| Crystal | Space group | Case | Functional | Remark | net unpaired spin inside the atomic Voronoi polyhedron [electrons] |
|---|---|---|---|---|---|
| diamond cubic Si | Fd-3m, No. 227 | Ta interstitial defect, charge +1, spin 1, about C3v symmetry, nucleus: Si with 4 Si at 2.35 to 2.36 Å, 4.52 Å from the atom with the most spin, mean of 3 alike | r2SCAN on HSE06 geometries | the ground state is unsure; sensitive to the k-mesh | 0.003 |